Formula & Space group & Case & Method & Remark & Result & expt. \\
\hline
(10$\bar{1}$1)-oriented Fe$_{2}$O$_{3}$ surface & R$\bar{3}$c & thickness t = 7.8 Å & SevenNet-l3i5 (machine-learned potential) & - & specific surface energy 1.50 J/m2 & Fe2O3 (haematite, R-3c): mean surface energy = 1.357 J/m² (surface free energy in vacuo) \\
(100)-oriented In$_{2}$BSb$_{3}$ surface & Imm2 & thickness t = 4.2 Å & DFT (r2SCAN) & - & conduction band minimum below the vacuum level 3.85 eV & - \\
Pt2Si & I4/mmm & (100) surface, 6.0 Å film & DFT-PBE & - & E$_{vac}$ − E$_{F}$ 5.05 eV & Pt2Si (I4/mmm): work function = 5.6 eV \\
(10$\bar{1}$0)-oriented MnNiS$_{2}$ surface & R$\bar{3}$m & thickness t = 3.8 Å & DFT (LDA) & - & ⟨d$_{NN}$⟩ 2.108 Å; slab thickness d between the centres of the outermost atoms 3.676 Å; shortest interatomic distance 2.056 Å & - \\
Hf$_{2}$TiC$_{3}$ & P$\bar{3}$m1 & neutral point defect $\mathrm{Ti_{Hf}}$, 24 atoms/cell & DFT (r2SCAN) & - & avg. 1NN radial relaxation around the defect (+ outward, − inward) -0.038 Å; maximum host-atom displacement 0.042 Å & - \\
(100)-oriented AgAuSn surface & I4mm & thickness t = 9.2 Å & revPBE & - & E$_{vac}$ − E$_{F}$ 3.92 eV & - \\
(100)-oriented SiSn surface & Imm2 & slab thickness 4.2 Å, H-passivated & DFT-PBEsol & - & conduction band minimum below the vacuum level 3.13 eV & - \\
BiSbSeTe$_{2}$ & Cm & neutral point defect $\mathrm{H_{i}}$, 30 atoms/cell & PBE+D3(BJ) & - & maximum host-atom displacement 0.282 Å & - \\
(11$\bar{2}$0)-oriented PtTe surface & R$\bar{3}$m & thickness t = 4.0 Å & vdW-DF-C09 & doubtful: it includes the strain energy of another functional's geometry & specific surface energy 1.13 J/m2 & - \\
(11$\bar{2}$0)-oriented WMo$_{2}$CrN$_{4}$ surface & P$\bar{3}$m1 & thickness t = 7.0 Å & DFT-PBE & doubtful & E$_{vac}$ − E$_{F}$ 4.25 eV & - \\
SrCaSn$_{2}$O$_{6}$ & Fm$\bar{3}$m & - & rigid-ion Morse (force field) & - & Debye temperature from elastic wave velocities 562.0 K & - \\
Mg$_{3}$AsSb & Pmm2 & - & DFT-PBE & - & a-axis length 4.418 Å; unit-cell parameter b 4.642 Å; unit-cell parameter c 6.575 Å & - \\